Calculated properties

| Formula | Space group | Method | E_f [eV/atom] |
|---|---|---|---|
| SrTh3RuS3 | P4/mmm | r2SCAN+rVV10 | -1.71 |
| Na2MgGeO4 | Pc | HSE06 | -2.09 |
| Pb3Y4O12 | P-1, #2 | r²SCAN | -2.54 |
| Cu9O8(O2) | P-1, #2 | r2SCAN+U+rVV10 | -0.70 |
| KZr2N3 | R3m, #160 | r²SCAN | -1.42 |
| MgScHfN3 | C2/m, #12 | r²SCAN | -1.84 |
| WPt | Pmmn, #59 | r²SCAN | -0.13 |
| ThAl2Ge2 | P-3m1, #164 | r²SCAN | -0.39 |
| Ta8BiTe | I4mm, #107 | r2SCAN+rVV10 | -0.06 |
| Y3Pd2 | R-3, #148 | r²SCAN | -0.73 |
| Y2Ge2O7 | C2/m, #12 | HSE06 | -2.72 |
| Mo3Sb | P4/nmm, #129 | r²SCAN | 0.04 |
| CsScSe2 | R-3m, #166 | r2SCAN+rVV10 | -1.86 |
| half-Heusler HfRhAs | F-43m, #216 | r²SCAN | -1.07 |
| SrMnHf2S6 | C2/m, #12 | r²SCAN | -1.81 |
| NaHf2RuO7 | Cmcm, #63 | r²SCAN | -2.62 |